DFT results

* PtBiTe in Pmn21: HSE06 (remark: without LO-TO splitting) ω_max(Γ) 165 cm^-1